First-principles data

PBEsol run on CoNi2Al3 in P-3m1, (10-10) surface, 10.5 Å film finished: mean distance to the nearest neighbour = 2.402 Å, distance between the film's outermost nuclei = 9.216 Å, shortest distance between two atoms = 2.303 Å
PBE run on TiNb3Al2C2 in P3m1, neutral Al vacancy (next to 6 Al and 6 Nb), 32-atom cell, from the pure elements finished: formation energy = 3.24 eV